Within r2SCAN+rVV10, La on Al's site in Al2SbAs [P-4m2] (an ordered alloy) is found to have a nearest-neighbour La–As distance, charge state 0 of 2.84 Å and an off-center displacement of La (charge state 0) of 0.99 Å.